1. InGa2PSb2 (space group I-4m2): DFT-PBEsol lowest ω_opt(Γ) (< 0 if imaginary) 38.40 cm-1, direction-averaged lattice contribution to the thermal conductivity at 300 K 8.022 W/m-K, κ_lat ⊥ c at 300 K 8.946 W/m-K, average κL at 300 K (isotopically pure) 8.094 W/m-K
2. cubic LuO₂ScY₆ (space group Fm3̄m): DFT-PBEsol lowest ω_opt(Γ) (< 0 if imaginary) 46.62 cm-1
3. MgZn2O3 (space group P31m): DFT (r2SCAN) lowest ω_opt(Γ) (< 0 if imaginary) 112.2 cm-1, direction-averaged lattice contribution to the thermal conductivity at 300 K 28.64 W/m-K, κ_lat ⊥ c at 300 K 27.55 W/m-K, phonon thermal conductivity along the c-axis at 300 K 30.82 W/m-K, average κL at 300 K (isotopically pure) 30.70 W/m-K
4. trigonal Al₃As₆Ga₂In (space group P3m1), +3% biaxial strain in the (0001) plane: DFT (r2SCAN) lowest ω_opt(Γ) (< 0 if imaginary) 36.53 cm-1
5. Ge2Sc2S2Te3 (space group R3m): rVV10 lowest ω_opt(Γ) (< 0 if imaginary) 36.71 cm-1
6. alpha-boron (space group R3̄m), -1.2% biaxial strain in the (0001) plane: DFT-PBEsol lowest ω_opt(Γ) (< 0 if imaginary) 489.6 cm-1, direction-averaged optical dielectric constant 9.571, n_avg (long-wavelength limit, mean over directions) 3.094; vs measured: unstrained B (beta-rhombohedral, R-3m): electronic permittivity 8.4 (polycrystal, short-wavelength side of the 21 um absorption band); unstrained B (phase not stated): refractive index 3.38 (polycrystal, at 650 nm, about 1000 ppm impurities, mainly carbon)
7. tetragonal magnesium indium selenide (MgIn₂Se₄) (space group I4̄2m), +0.8% biaxial strain in the (110) plane: WC lowest ω_opt(Γ) (< 0 if imaginary) 62.76 cm-1
8. trigonal ClF₂Na₃ (space group P3̄m1): DFT (LDA) lowest ω_opt(Γ) (< 0 if imaginary) 119.8 cm-1
9. δ-WN (space group P-6m2), +1.5% shear strain between [0001] and [1-100]: PET-OMat-S (machine-learned potential) lowest ω_opt(Γ) (< 0 if imaginary) 315.1 cm-1
10. MnFe2Si3 (space group Cmmm), on the lattice of MnFe2Ge3: PET-OMat-S (machine-learned potential) lowest ω_opt(Γ) (< 0 if imaginary) 164.2 cm-1
11. SNF (space group P-421c), at 4 GPa: r2SCAN+D3(BJ) lowest ω_opt(Γ) (< 0 if imaginary) 76.84 cm-1
12. orthorhombic Hf₃Se (space group Cmcm): DFT-PBEsol lowest ω_opt(Γ) (< 0 if imaginary) 70.78 cm-1